DFT results

Compound  Space group  Theory  Result
CoInSn  #216  r2SCAN  magnitude of m_s(Co) with SOC 0.80 Bohr magnetons
PuNiGa  #189  r2SCAN  DOS at E_F 0.83 per eV per atom
calcium metatantalate (CaTa2O6)  #136  r2SCAN  E_coh (SOC) 7.01 eV/atom
Mn2AuI8  #12  r2SCAN+U+rVV10  intraband plasma frequency 0.55 eV; root mean square (RMS) electron velocity on the Fermi surface 1.73 ×10⁵ m/s; interconnect figure of merit ρλ 362 ×10⁻¹⁶ Ω m²; minimum plasma frequency 0.27 eV; maximum plasma energy ħω_p 0.85 eV; resistivity scaling figure of merit ρλ for the best axis 179 ×10⁻¹⁶ Ω m²